Calculated properties

r²SCAN+rVV10 gives Tl2PtBr2Cl2 (Pmm2) a bulk modulus of 19 GPa. r²SCAN gives Nb2RuAu (P4/mmm) a bulk modulus of 227 GPa.